First-principles data

At the r2SCAN level, ordered Cd0.5Hg0.5Se (#156) (remark: doubtful: the gap is so narrow that the bands may be crossed or inverted) shows a calculated band gap of 0.07 eV.
According to EAM (force field), Au7Ni (#225) has a polycrystalline longitudinal sound velocity of 3.419 km/s, a transverse elastic wave velocity in the polycrystal of 1.351 km/s and a Debye temperature ΘD from the average sound velocity of 179.7 K.
At the PBEsol level, ZnSc2GeN4 (#82) shows a lowest zone-centre optic mode frequency (negative when imaginary) of 172.0 cm⁻¹.
Experiment gives Zn (hexagonal close-packed, P63/mmc) a density of 7.14 g/cm³. According to r2SCAN, fcc zinc has a crystal density of 7.571 g/cm^3, a nearest-neighbor distance averaged over all atoms of 2.727 angstrom, a lattice constant a of 3.857 angstrom and an average of the 12 shortest interatomic distances from the Zn site of 2.727 angstrom.